Simulation summary

compound	space group	system	functional	remark	result
4H-SiC	P63mc	platinum substituting for silicon (PtSi), on the hexagonal site of Si, net spin 0 μB at charge +2 and 1 μB at charge +1	r2SCAN	this method missed its lab check	transition level ε(2+/+) measured from the VBM 0.33 eV; transition level ε(2+/+) measured down from the CBM 2.28 eV
arsenic atom replacing sulfur in a free-standing 2H-WS2 monolayer	-	-	HSE06	depends on the cell's size; such values missed their lab check	transition level ε(+/0) measured from the VBM -0.22 eV; transition level ε(+/0) measured down from the CBM 2.59 eV; (+1/0) charge transition level relative to the vacuum level -6.34 eV
interstitial O in amorphous In-Ga-Zn oxide (In:Ga:Zn = 2:3:1)	-	at a site where it rests at charge 0 as a peroxide ion, with O bonded to Ga at 1.89 Å, In at 2.37 Å, and O bonded to Ga at 1.94 Å, In at 2.20 Å	HSE06	a learned potential made the glass; not checked against measurements, and a related check on crystals missed; one site in one model	transition level ε(0/2-) measured from the VBM 1.66 eV
O replacing one Se atom in isolated 1L pentagonal PdSe2	-	-	r2SCAN+rVV10	such values missed their lab check	transition level ε(0/-) measured from the VBM 1.82 eV; transition level ε(0/-) measured down from the CBM -0.21 eV; (0/-1) charge transition level relative to the vacuum level -3.79 eV
wurtzite GaN	-	titanium substituting for gallium (TiGa), net spin 0 μB at charge +1 and 1 μB at charge 0	HISS	this method missed its lab check	transition level ε(+/0) measured from the VBM 2.96 eV; transition level ε(+/0) measured down from the CBM 1.10 eV
added Mo atom in a-Si2N2O	-	mean over cells' lowest sites	r2SCAN	not checked against measurements; a learned potential made the glass; the guest binds to a flaw of the glass in some cells; inside a band	transition level ε(3+/2+) measured from the VBM -0.36 eV
ordered In0.125Al0.875N	Cm	molybdenum substituting for aluminum (MoAl), an ordered alloy, on the 4b site with 4 N neighbours at a mean 1.90 Å	DD-RSH-CAM	less sure for a partly filled d or f shell	transition level ε(0/-) measured from the VBM 4.58 eV; transition level ε(0/-) measured down from the CBM 0.64 eV
tetragonal ZrO2	-	iron interstitial (Fe_i)	DD-RSH-CAM	a lower state may be missing; less sure for a partly filled d or f shell; this method missed its lab check	transition level ε(+/0) measured from the VBM 6.37 eV; transition level ε(+/0) measured down from the CBM 0.29 eV
rhombohedral Sb2Te3	-	boron interstitial (B_i)	HSE06 + a hydrogenic model with r2SCAN's band mass	an unsure finite-size correction; a lower state may be missing; spin-orbit coupling matters here, and is left out; this method missed its lab check	transition level ε(+/0) measured from the VBM 0.43 eV; transition level ε(+/0) measured down from the CBM 0.00 eV
in-plane N_Te + V_Te pair in a suspended 2H-MoTe2 monolayer	-	-	HSE06	such values missed their lab check	transition level ε(+/0) measured from the VBM -0.04 eV; transition level ε(+/0) measured down from the CBM 1.61 eV; (+1/0) charge transition level relative to the vacuum level -5.26 eV; transition level ε(0/-) measured from the VBM 0.69 eV; transition level ε(0/-) measured down from the CBM 0.88 eV; (0/-1) charge transition level relative to the vacuum level -4.52 eV
Ni on Pt's site in free-standing monolayer 1T-PtSe2	-	-	rev-vdW-DF2	such values missed their lab check	transition level ε(0/-) measured from the VBM 1.41 eV; transition level ε(0/-) measured down from the CBM -0.11 eV; (0/-1) charge transition level relative to the vacuum level -4.45 eV; transition level ε(-/2-) measured from the VBM 2.25 eV; transition level ε(-/2-) measured down from the CBM -0.95 eV; (-1/-2) charge transition level relative to the vacuum level -3.61 eV
hexagonal BN	-	tungsten interstitial (W_i)	r2SCAN+rVV10 with HSE06 band edges	a lower state may be missing; spin-orbit coupling matters here, and is left out; less sure for a partly filled d or f shell; a charge may not be stable; an unsure finite-size correction; the host's gap may be too narrow	transition level ε(3+/2+) measured from the VBM 0.06 eV; transition level ε(3+/2+) measured down from the CBM 5.45 eV